Compound, Symmetry, Method, Result
RbFe2F7, Ima2, r2SCAN+U, largest site-resolved magnetic moment 4.03 μ_B; volume magnetization μ0M 0.00 T; energy of the lowest non-ferromagnetic order relative to the ferromagnetic state -111 meV per magnetic atom
CoMnIn2O6, R3, r2SCAN+U, ΔHf -1.76 eV per atom
UTaN3, Pnma, r²SCAN, volumetric mass density 12.49 g/cm³; cohesive energy Ec 6.91 eV per atom; density of states at the Fermi energy 0.06 per eV per atom
KFeIrF7, Imma, r²SCAN, largest site-resolved magnetic moment 3.88 μ_B; volume magnetization μ0M 0.00 T; energy of the lowest non-ferromagnetic order relative to the ferromagnetic state -38 meV per magnetic atom
SrTcO3, Pm-3m, r²SCAN, magnetic moment per atom 0.00 μB/atom
TlMnFeS3, Ama2, "r2SCAN linear response, Monte Carlo", Néel temperature from linear-response theory 264 K
BaNiSiO4, Pna2_1, r2SCAN+U, ΔHf -2.67 eV per atom
OsBe3, Fm-3m, r²SCAN, volumetric mass density 9.38 g/cm³; cohesive energy Ec 4.95 eV per atom; density of states at the Fermi energy 0.23 per eV per atom
MgNiSi, Cmcm, r²SCAN, K0 132 GPa
NaTiF5, P-1, r2SCAN+rVV10, ΔHf -3.54 eV per atom
Zr3Cu8P7, R-3m, r²SCAN, ΔHf -0.66 eV per atom
ScRu2Si2, I4/mmm, r²SCAN, volumetric mass density 6.43 g/cm³; cohesive energy Ec 6.04 eV per atom; density of states at the Fermi energy 0.48 per eV per atom
Rb2VI2Br4, Fmmm, r2SCAN+rVV10, atomic volume 33.7 Å³ per atom
Na2Ni5Co2O14, C2, r2SCAN+rVV10, ΔHf -1.22 eV per atom
LaAcCr2O6, P4_2/mnm, r2SCAN+rVV10, magnetic moment per atom 0.00 μB/atom
Th3Sn2Se8, R-3m, r2SCAN+rVV10, ΔHf -1.43 eV per atom